Compound, Space group, Case, Method, Remark, Result
MgCu2SiSeTe3, Cm, +2.25% biaxial strain in the (001) plane, PBEsol, -, lowest optical phonon at the zone centre (negative if imaginary) 44.79 cm⁻¹
TiAgB, Cmcm, -2.4% biaxial strain in the (100) plane, PBEsol, without LO-TO splitting, highest zone-center phonon 923 cm-1
rhombohedral ordered Ga0.8Al0.2P0.4As0.6, R3m, -3% equibiaxial strain in (0001), PBEsol, -, calculated band gap 0.8 eV
orthorhombic ordered Al2Zr0.5Ti0.5O5, Amm2, -, PBEsol, -, bulk modulus 181 GPa